Computed values

r2SCAN+U predicts that trigonal FeNiBe2O4 in P-3m1, no. 164 (remark: the magnetic order is undecided) has a max. atomic moment of 3.97 μ_B, a Js of 0.98 T, a magnitude of the spin polarization at the Fermi level of 100 % and an energy advantage of parallel spin alignment over the best alternative arrangement of 0.0 meV per magnetic atom.
DFT-r2SCAN gives YPd3B in Pm-3m a K0 of 154 GPa.